* AlIn5As6 (#8): PET-OMAD-S (machine-learned potential) (remark: without LO-TO splitting) highest optical phonon frequency at Γ 322 cm-1
* CuZnAl4 (#97): AM05 (remark: without LO-TO splitting) highest optical phonon frequency at Γ 341 cm-1
* Na3Ag2Cl5 (#12): PBE (remark: without LO-TO splitting) highest optical phonon frequency at Γ 194 cm-1
* NbVAs4 (#8): PBE (remark: without LO-TO splitting) highest optical phonon frequency at Γ 316 cm-1
* Ti3Nb3Bi2 (R32): SevenNet-0 (machine-learned potential) (remark: without LO-TO splitting) highest optical phonon frequency at Γ 186 cm-1
* Li3Cl2I (#139): PBEsol (remark: without LO-TO splitting) highest optical phonon frequency at Γ 355 cm-1
* Sn5ZnO6 (#25): PBE+D3(BJ) (remark: without LO-TO splitting) highest optical phonon frequency at Γ 534 cm-1
* Sc3Al2N5 (#12): SevenNet-0 (machine-learned potential) (remark: without LO-TO splitting) highest optical phonon frequency at Γ 691 cm-1
* LaPt2GeSi (#25): PBEsol (remark: without LO-TO splitting) highest optical phonon frequency at Γ 346 cm-1
* TaNbP4 (#8): PET-OMat-S (machine-learned potential) (remark: without LO-TO splitting) highest optical phonon frequency at Γ 388 cm-1
* Ta2NbC3 (#164): LDA (remark: without LO-TO splitting) highest optical phonon frequency at Γ 681 cm-1
* In2AlAs2Sb (#44): SevenNet-0 (machine-learned potential) (remark: without LO-TO splitting) highest optical phonon frequency at Γ 303 cm-1
* IrAuIn4 (#166): PET-MAD-S 1.6 (machine-learned potential) (remark: without LO-TO splitting) highest optical phonon frequency at Γ 152 cm-1
* InAl4P5 (R3m): PBEsol (remark: without LO-TO splitting) highest optical phonon frequency at Γ 465 cm-1
* Ga4PAsSb2 (#8): PBEsol (remark: without LO-TO splitting) highest optical phonon frequency at Γ 341 cm-1
* KYF4 (#166): LDA (remark: doubtful; without LO-TO splitting) highest optical phonon frequency at Γ 475 cm-1
* Ga3Te2Se (#8): PET-OMat-S+D3(BJ) (machine-learned potential) (remark: without LO-TO splitting) highest optical phonon frequency at Γ 282 cm-1
* Zr4AuP (P4/mcc): PET-OMAD-S (machine-learned potential) (remark: without LO-TO splitting) highest optical phonon frequency at Γ 309 cm-1
* LaPtNiSi2 (#107): PET-OMat-S (machine-learned potential) (remark: without LO-TO splitting) highest optical phonon frequency at Γ 316 cm-1
* AuCu3Sn4 (#164): MACE-MPA-0 (machine-learned potential) (remark: without LO-TO splitting) highest optical phonon frequency at Γ 199 cm-1
* InGa2Sb3 (#8): PBE (remark: doubtful: it relaxed to a cell whose proportions differ from the given one's by over 8%; without LO-TO splitting) highest optical phonon frequency at Γ 203 cm-1
* GeBiSbTe4 (#160): rVV10 (remark: without LO-TO splitting) highest optical phonon frequency at Γ 162 cm-1
* HfTaSe4 (C2/m): PBE+D3(BJ) (remark: without LO-TO splitting) highest optical phonon frequency at Γ 244 cm-1
* Mg4ZnO5 (#71): PBEsol (remark: without LO-TO splitting) highest optical phonon frequency at Γ 609 cm-1